DFT results

rev-vdW-DF2 run on elementary step Al(CH3)3Cl* + TiCl3* → Al(CH3)2Cl* + Ti(CH3)Cl3* on the Al-terminated (110) surface of γ-TiAl (remark: the saddle is only one stage's, and another may be higher; DFT didn't follow the whole path) finished: transition-state Al–C bond length for the bond being broken = 2.14 Å, carbon-titanium distance in the activated complex (bond being formed) = 2.73 Å, TS imaginary mode frequency with a frozen slab (absolute value) = 161 cm⁻¹, net Bader charge of the adsorbate at the transition state = -1.88 e, zero-point energy contribution to the forward activation barrier = -0.03 eV
rev-vdW-DF2 run on the reaction Al(C2H5)3* → Al(C2H5)2* + C2H5* on Al-terminated θ-CuAl2(001) precovered with 1.1 dmap per nm², 1.83 nm² cell, dmap: 1-dimethylamino-2-propoxide (remark: the saddle has no imaginary mode on a rigid slab; the saddle is mainly another motion than the bond's breaking) finished: transition-state Al–C bond length for the bond being broken = 2.21 Å, net Bader charge of the adsorbate at the transition state = -0.58 e, zero-point energy contribution to the forward activation barrier = -0.01 eV